DFT results

MgSi2C2 (R-3m); HSE06; net magnetic moment μ: 0.00 μ_B/atom